{"formula": "amorphous SiO2 surface with 4.1 OH groups per nm²", "case": "band of the N-C stretch of CH2 bonded to C and N (mixed with the N-C stretch of CH3 bonded to N; one mode per cell) at the reacting site before the step O-H* + (O)2Hf(NEtMe)2* → (O)3Hf(NEtMe)* + HNEtMe (earlier: Hf(NEtMe)4 binds at O-H and loses NEtMe as HNEtMe, then the grafted group loses NEtMe as HNEtMe to another O-H), cell area 1.5 nm²", "xc": "DFT-PBEsol", "remark": "not checked against measurements; one small patch, and a learned potential made the glass; rough, from few k-points", "IR intensity per cell summed over both in-plane directions [km/mol]": 72}
{"formula": "otherwise H-covered Si(110)", "case": "band of the bend of SiH bonded to three Si (8 modes per cell) at the reacting site after the step SiCl4(g) → SiCl3* + Cl* (at two bonded surface atoms (bare Si and bare Si)), 1.3 nm² cell", "xc": "DFT-PBEsol", "remark": "not checked against measurements; the product may have lower forms; rough, from few k-points", "IR intensity per cell summed over both in-plane directions [km/mol]": 2000}